Simulation summary

the reaction CH3C(CH2)(CH3)N* → CH3C(CH2)CH3* + N* on Si-terminated tetragonal WSi2(112) by harmonic transition-state theory on rev-vdW-DF2 (remark: this method missed its lab check on barriers) => log10 of the forward rate constant in s⁻¹ (200 °C) 7.0, log10 of the forward rate constant in s⁻¹ (300 °C) 8.3, log10 of the forward rate constant in s⁻¹ (400 °C) 9.1, log10 of the backward rate constant in s⁻¹ (300 °C, per site at unit coverages) 8.4
c-BN, O interstitial defect, charge -2, no free-carrier scattering by r2SCAN + T-matrix and Boltzmann transport (remark: this method missed its lab check on dopants that give free carriers; the defect's scattering is probably a little low) => threshold defect concentration (lowering the lattice thermal conductivity at 300 K by 10%) 3.1e+18 cm⁻³, threshold defect concentration (lowering the lattice thermal conductivity at 300 K by 50%) 4.4e+19 cm⁻³
amorphous In-Ga oxide (In:Ga = 1:1), Ga atom (bonded to 4 O; 2.72 Å from the defect) at an O vacancy holding one H (charge +1; as H on metal; the missing O was bonded to 1 In and 2 Ga; nearest metals Ga at 1.8 Å, In at 2.0 Å, Ga at 2.7 Å, Ga at 3.0 Å and In at 3.2 Å) by HSE06 on r2SCAN geometries (remark: such values missed their lab check; a learned potential made the glass) => quadrupole coupling C_Q of ⁷¹Ga -27.0 MHz
the aqueous equilibrium [Au(H2O)2]⁺ + CH2N5⁻ ⇌ [Au(CH2N5)(H2O)] + H2O, ligand, in any protonation state: 5-aminotetrazolate by ωB97M-V/SMD//B3LYP-D4 with no outer waters (remark: this method missed its lab check; the method's mean absolute error on like measurements is 8.1 log units) => log10 of the binding constant at 25 °C 15.8, standard Gibbs energy of reaction at 25 °C -90.4 kJ/mol
gas-phase reaction Zr(OMe)4(SMe2) → Zr(OMe)4 + Me2S by CCSD(T)//PBE0-D3(BJ) (remark: not checked against measurements) => bond dissociation enthalpy at 298 K 40.3 kJ/mol
short-circuited TiN(111)/Hf₀.₅Zr₀.₅O₂(001)/TiN(111) capacitor with a polar Pca2_1 film and Ti-terminated electrodes, 10 cation planes thick, ordered alloy, rock-salt TiN strained to fit the film, abrupt single-domain model, polarization counted from cubic fluorite by r2SCAN+rVV10 (remark: not checked against measurements; the film became distorted at an interface) => out-of-plane electric field in the film (negative if it opposes the polarization) -1.6 MV/cm
SiCl₂F(ads) → SiCl₂(ads) + F(ads) on Si-terminated Mo₃Si(110) by harmonic transition-state theory on RPBE//rev-vdW-DF2 => log10 of the forward rate constant in s⁻¹ (200 °C) 6.8, log10 of the forward rate constant in s⁻¹ (300 °C) 7.9, log10 of the forward rate constant in s⁻¹ (400 °C) 8.7, log10 of the backward rate constant in s⁻¹ (300 °C, per site at unit coverages) 9.8
pristine Ru(0001), reaction Hf(NEtMe)4 → Hf(NEtMe)3* + NEtMe* (Hf(NEtMe)4 = tetrakis(ethylmethylamido)hafnium) at a full inhibitor layer of (dimethylamino)trimethylsilane (bound by SiMe3(NMe2) → SiC5H14N* + ½ H2; 1.9 per nm²), 1.57 nm² cell by optB88-vdW//r2SCAN+rVV10 (remark: not checked against measurements; from a constrained structure, not a true saddle; the inhibitors move aside, over an unknown barrier) => transition-state energy (relative to the separated reactants) 1.54 eV, activation barrier (from the adsorbed state) 2.42 eV, shift of the transition-state energy by the inhibitor (inhibited less uninhibited surface, each at its best site) 3.85 eV
amorphous InGaZnO4 (cooled at 3 K/ps), O atom (bonded to 3 In and 1 Ga; to 3 In without the defect; 3.46 Å from the defect) at an O vacancy (charge 0; the missing O was bonded to 1 In, 1 Ga and 2 Zn; nearest metals In at 1.5 Å, Ga at 1.8 Å, Zn at 2.2 Å, Zn at 2.7 Å and Ga at 3.5 Å) by HSE06 on r2SCAN geometries (remark: such values missed their lab check; a learned potential made the glass; includes a lasting rearrangement of the glass) => quadrupole coupling C_Q of ¹⁷O 1.73 MHz
O⁻ formation from gaseous IrOCl₂ by electron-induced ion-pair dissociation, leaving IrCl₂⁺ by CCSD(T)//ωB97X-D3(BJ) (remark: not checked against measurements; some of this molecule's thresholds have a large triples correction) => thermochemical threshold energy at 0 K 12.88 eV
adsorbed Mo(CO) on Mo(321) by rev-vdW-DF2 => shortest bond from adsorbate Mo to surface Mo 2.50 Å, shortest bond from adsorbate C to surface Mo 2.15 Å, shortest bond from adsorbate O to surface Mo 2.16 Å, Mo-C bond length within the adsorbate 2.11 Å, C-O bond length within the adsorbate 1.40 Å
Ca/Hf co-substituted wurtzite AlN with cation-site fractions of 8.33% Ca and 8.33% Hf, (0001) film at 0% biaxial strain, one quasi-random Al40Ca4Hf4N48 cell by DFT (r2SCAN) (remark: not checked against measurements) => longitudinal sound speed along c at open circuit 8.89 km/s